Ge substituting for Al at the Al core of a 30° Shockley partial in Al1 Sb1 (space group F-43m, #216) (Burgers vector 1/6⟨112⟩, line along ⟨110⟩, glide plane (111), core structure: glide set, with its core atoms paired along the line, one defect per 17.5 Å of line) was studied in r2SCAN meta-GGA (remark: this method missed its lab check in Si; includes the potential of a charged line, which depends on the cell), where its binding energy to the dislocation (positive if they attract, charge +1) equals 0.92 eV.
Within r2SCAN meta-GGA, the 54 In atoms in amorphous ternary oxide containing indium and gallium in a mole ratio of 3 to 1 (defect-free quenched configuration #7) (remark: such values missed their lab check, which had only other elements; a learned potential made the glass) is found to have a mean size of the quadrupole coupling C_Q of ¹¹⁵In (over all) of 215 MHz, a mean size of the quadrupole coupling C_Q of ¹¹⁵In (over the 3 bonded to 4 O) of 274 MHz, a mean size of the quadrupole coupling C_Q of ¹¹⁵In (over the 16 bonded to 5 O) of 215 MHz, a mean size of the quadrupole coupling C_Q of ¹¹⁵In (over the 32 bonded to 6 O) of 214 MHz and a mean size of the quadrupole coupling C_Q of ¹¹⁵In (over the 3 bonded to 7 O) of 180 MHz.
Within ωB97M-V/SMD//B3LYP-D4, Ga-N bond breaking by acid hydrolysis (H3O⁺, aqueous) in the Ga(OH)2(H2O)-NH2 cluster model of GaN (3 more waters included explicitly, 1 mol dm⁻³ etchant, proceeds by hydrolysis) (remark: this method missed its lab check; includes the metal's uptake of water; the metal may hold too few waters) is found to have an electronic energy of the reactant complex relative to the separated reactants of -76.8 kJ/mol.
the gas-phase dissociation Zr(OMe)4(PH3)⁻ → Zr(OMe)3(PH3) + OCH3⁻ was studied in ωB97M-V//ωB97X-D3(BJ) (remark: not checked against measurements; the ion is at best metastable), where its dissociation energy at 0 K equals 2.85 eV.
Within rev-vdW-DF2, the band of the antisymmetric deformation of CH3 bonded to Si (6 modes per cell) at the reacting site before the step O-SiMe3* + GaMe3 → O-GaMe2* + SiMe4 (earlier: SiMe3(NMe2) binds at O-H and loses NMe2 as HNMe2) on low-cristobalite SiO2(101) (single-silanol coverage: 4.9 nm⁻²) (1.6 nm² supercell) (remark: not checked against measurements) is found to have an infrared intensity (per cell, field normal to the surface) of 8.7 km/mol.
the initially bare amorphous InGaZnO4 surface at an adsorbed HBr coverage of 7.7 nm⁻² (surface unit cell of 1.16 nm²) was studied in r2SCAN+rVV10 (remark: a rebuilt layer, which a real surface needn't reach; from a provisional projection; one patch of a glass that a learned potential made), where its mean Br-In ICOHP (added Br bonded to 1 In) equals -5.18 eV and its mean Br-In bond order ICOBI (added Br bonded to 1 In) equals 0.80.
Within ωB97M-V/SMD//B3LYP-D4 with no outer waters, the aqueous [Ce(C9H6NO)(H2O)6]²⁺ ion (square antiprismatic, doublet, ligand bound by 1 phenolic O and 1 ring N; ligand, in any protonation state: 8-hydroxyquinolinate) is found to have a Wiberg bond order from Ce to the ligand's phenolic O of 0.61, a Wiberg bond order from Ce to the ligand's ring N of 0.31, a lowest Wiberg bond order from Ce to water of 0.27 and a highest Wiberg bond order from Ce to water of 0.30.
An O atom (bonded to 4 Zn; 2.99 Å from the defect) at an O vacancy with one H 2.1 Å away (charge -1; as H on metal; the missing O was bonded to 1 Ga and 2 Zn; the metals nearest to the vacant site are Ga at 1.4 Å, Zn at 1.7 Å, Zn at 1.7 Å, Zn at 2.9 Å and Ga at 3.2 Å) in amorphous ternary oxide containing gallium and zinc in a mole ratio of 1 to 5 was studied in r2SCAN meta-GGA (remark: such values missed their lab check; a learned potential made the glass; metals trap two of the electrons, and in HSE06 such forms are almost never as stable as charge +1), where its quadrupole coupling C_Q of ¹⁷O equals -1.73 MHz and its field-gradient asymmetry η equals 0.25.
Mg_4 cluster on the clean m-HfO2(-111) surface (energetically preferred flat adsorption geometry) was studied in r2SCAN+rVV10 (remark: the flat form isn't level), where its shortest Mg-Mg distance within the cluster equals 2.92 Å, its shortest distance to a surface O atom equals 1.94 Å, its net Hirshfeld spin moment on the cluster equals 0.3 μB and its adhesion energy against the free cluster frozen in this shape (positive if bound) equals 4.54 eV.
An In atom (bonded to 6 O; 3.83 Å from the defect) at an O vacancy with one H 2.8 Å away (charge -1; as H on metal; the missing O was bonded to 3 In; the metals nearest to the vacant site are In at 1.9 Å, In at 2.0 Å, In at 2.5 Å, In at 3.1 Å and In at 3.2 Å) in amorphous In-Ga-Zn-O (In:Ga:Zn = 4:2:3) was studied in r2SCAN meta-GGA (remark: such values missed their lab check, which had only other elements; a learned potential made the glass; metals trap two of the electrons, and in HSE06 such forms are almost never as stable as charge +1), where its quadrupole coupling C_Q of ¹¹⁵In equals -284 MHz and its field-gradient asymmetry η equals 0.69.
An O atom (bonded to 4 In; 3.16 Å from the defect) at interstitial H (charge -1; as H on metal; nearest metals In at 1.8 Å, In at 2.0 Å, Zn at 2.5 Å, Zn at 2.7 Å and In at 2.9 Å) in amorphous In-Ga-Zn-O (In:Ga:Zn = 5:1:3) was studied in r2SCAN meta-GGA (remark: not checked against measurements; a learned potential made the glass; usually not the lowest form at this charge; without the cell's charged background, about 0.2 eV higher per unit of positive charge; with the core hole its sign may differ), where its initial-state O 1s binding-energy shift (relative to its element's mean in the defect-free film) equals 0.12 eV and its initial-state O 1s binding-energy shift (relative to the same atom without the defect) equals 0.07 eV.
Ru in place of one Ni atom 4.3 Å below the Al-terminated NiAl(100) surface was studied in rev-vdW-DF2, where its height of Ru above the clean surface's top atoms equals -4.27 Å, its displacement of Ru from the lattice site equals 0.03 Å, its distance from Ru to the nearest Al equals 2.52 Å, its distance from Ru to the nearest Ni equals 2.87 Å, its Bader charge of Ru equals -2.72 e and its largest displacement of a host atom equals 0.08 Å.
CH3CH(CH3)OH* → CH3C(CH3)OH* + H* on Mo(110) precovered with 1.7 C6H6/nm² (1.75 nm² surface supercell) was studied in rev-vdW-DF2 (remark: this method missed its lab check on clean surfaces' barriers), where its activation barrier from the adsorbed reactant equals 0.94 eV.
the aqueous equilibrium [Co(C2HO4)(H2O)5]²⁺ ⇌ [Co(C2O4)(H2O)4]⁺ + H2O + H⁺ (ligand, in any protonation state: oxalate) was studied in DLPNO-CCSD(T)/CBS//B3LYP-D4 plus ωB97M-V/SMD solvation with no outer waters and a literature proton hydration energy (remark: the same calculation in ωB97M-V/SMD missed its lab check; the method's mean absolute error on like measurements is 4.4 log units; a large T1 diagnostic), where its pKa at 25 °C equals -15.5.
An In atom (bonded to 5 O; to 6 O without the defect; 2.61 Å from the defect) at an O vacancy (charge +2; the missing O was bonded to 2 In, 1 Ga and 1 Zn; nearest metals Ga at 1.6 Å, Zn at 2.1 Å, In at 2.6 Å, In at 2.8 Å and Zn at 3.4 Å) in amorphous In-Ga-Zn-O (In:Ga:Zn = 2:1:2) was studied in LAK on r2SCAN geometries (remark: such values missed their lab check, which had only other elements; a learned potential made the glass), where its quadrupole coupling C_Q of ¹¹⁵In equals -217 MHz.
Within DFT (PBEsol), the band of the wag of SH2 bonded to Zn (the lower in wavenumber of 2 such; one mode per cell) at the reacting site before the step S-H* + MoO2Cl2 → S-MoO2Cl* + HCl on H2S-covered zinc-blende ZnS(110) (one molecule per topmost Zn, degree of dissociation into SH and H equal to 1/3) (1.2 nm² supercell) is found to have a harmonic wavenumber of 563 cm-1.
As substituting for Ga at the Ga core of a 90° Shockley partial in Ga1 P1 (space group F-43m, #216) (Burgers vector 1/6⟨112⟩, line along ⟨110⟩, glide plane (111), core structure: glide set, with the double-period reconstruction, one defect per 15.4 Å of line) was studied in HSE06 on r2SCAN geometries (remark: the same calculation in r2SCAN missed its lab check in Si; includes the potential of a charged line, which depends on the cell), where its binding energy to the dislocation (positive if they attract, Fermi level at mid-gap, charge +2 at the core and +1 in the bulk) equals 1.91 eV, its binding energy to the dislocation (positive if they attract, charge +2) equals 2.23 eV and its binding energy to the dislocation (positive if they attract, charge +1) equals 1.81 eV.
A Ga atom (bonded to 4 O; 3.86 Å from the defect) at an O vacancy holding one H (charge -1; as H on metal; the missing O was bonded to 1 Ga and 3 Zn; nearest metals Zn at 1.7 Å, Ga at 1.7 Å, Zn at 1.8 Å, Zn at 2.1 Å and Zn at 3.7 Å) in amorphous ternary oxide containing gallium and zinc in a mole ratio of 1 to 1 was studied in HSE06 on r2SCAN geometries (remark: such values missed their lab check; a learned potential made the glass; it may ionize in a larger cell; metals trap two of the electrons), where its quadrupole coupling C_Q of ⁷¹Ga equals -19.6 MHz.
Within PBEsol ΔSCF on HSE06 geometries, an O atom (bonded to 1 Si at 1.61 Å and 1 Al at 1.75 Å with an angle of 118°; 2.4 Å from the defect's centre; 0.4 Å into the amorphous SiO2 from the interface) at an O vacancy with added H (charge -1; 1.4 Å into the amorphous Al2O3 from the interface) in a stack of amorphous Al2O3 on amorphous SiO2 (remark: atoms' shifts narrowly missed their lab check; one small model of the interface; includes a wider rearrangement of the stack) is found to have a core-level O 1s binding-energy shift (relative to the same atom without the defect) of -0.51 eV, an initial-state part of the O 1s shift (relative to the same atom without the defect) of -0.48 eV and a final-state (screening) part of the O 1s shift (relative to the same atom without the defect) of -0.03 eV.
Within HISS, oxygen vacancy in amorphous In–Mg–O (In:Mg = 5:1) (Fermi level at the conduction band edge, relative to ½O2) (remark: a learned potential made the glass; not checked against measurements; some of its traps are shallow in r2SCAN, and may ionise in a larger cell) is found to have a standard deviation over sites of the formation energy (charge 0) of 0.45 eV.
Within RPBE//rev-vdW-DF2, the reaction Si(CH3)2(OC(CH3)(CHC(CH3)(O)))* → Si(CH3)(OC(CH3)(CHC(CH3)(O)))* + CH3* on Cu(111) (remark: not checked against measurements) is found to have a reaction energy (each species adsorbed separately) of 1.08 eV.
Within DFT (PBEsol), B2 Ti1 (space group P6/mmm, #191) (structure type AlB2, tensile axis ∥ [0001], other σ_ij = 0) (remark: the same calculation in r2SCAN missed its lab check; in r2SCAN an instability sets in before the peak) is found to have an ideal tensile strength (first peak of the true stress) of 66.0 GPa.
Si-Si bond cleavage in Si(SiH3)F2-SiH3 (a cluster model of silicon) by F⁻ in aqueous solution (+1 explicit H2O, [etchant] = 1 M, associative route) was studied in ωB97M-V/C-PCM//B3LYP-D4 (remark: this method missed its lab check; rough, as its top isn't a saddle; with so few waters the barrier may be far off), where its Gibbs energy barrier at 25 °C (largest rise from the reactants or any minimum reached first) equals 61.2 kJ/mol and its log10 of the Eyring rate per bond in s⁻¹ (25 °C, 1 mol/L of etchant) equals 2.1.
Within HSE06 on r2SCAN+rVV10 geometries, polar orthorhombic HfO2 (space group 29) with cation-site Be at 3.12% and compensating O vacancies on 1.56% of the O sublattice ((111) epitaxial film, +2% biaxial strain, alloy modeled by one Hf31BeO63 SQS, polarization reversal of 32 formula units along the lowest path found without constraints) is found to have a calculated band gap (at the transition state) of 6.0 eV.